DFT results

GeSe with an amorphous structure, reaction Ge-Ge + HF → Ge-F + H-Ge of one molecule with one Ge-Ge bond, at one 2.62 Å bond picked for a low transition state, with the attacked Ge bonded to 2 Se and 2 Ge, and the leaving Ge to 1 Se and 2 Ge at angles of 81° and 101° to the bond, in the product by r2SCAN+rVV10 (remark: a learned potential made the glass; other bonds change too) -> Ge–Ge distance between the attacked center and the leaving atom 3.42 Å, separation between the Ge under attack and the incoming molecule's F 2.26 Å, r(F_mol···H_transferred) 2.13 Å, interatomic distance between the departing Ge and the migrating H 1.53 Å